LAK predicts that Th4N4BrCl3 (I4mm, No. 107) (remark: doubtful: it includes the strain energy of another functional's geometry) has a formation energy referenced to the P4/nmm phases of ThNCl and ThNBr of 8.619 meV per atom.